Task: estimate the PBEsol result for fcc copper.
Answer: density 9.318 g cm⁻³, ⟨dNN⟩ 2.521 angstrom, lattice parameter a 3.565 angstrom and average distance from the Cu site to its 12 nearest neighbors 2.521 angstrom
As measured, Cu (Fm-3m) has a density of 8.93 g/cm³ (cubic, 298 K) and a = 3.615 Å (polycrystal, electropolished, commercial-purity copper M1, X-ray diffraction).

Q: What does PBE give for SnMgO2 (Pm)?
A: The density is 4.238 g cm⁻³, the ⟨dNN⟩ is 2.052 angstrom, the lattice parameter a is 5.121 angstrom, the unit-cell parameter b is 3.608 angstrom, the lattice parameter c is 11.14 angstrom and the β (conventional cell) is 91.97 deg.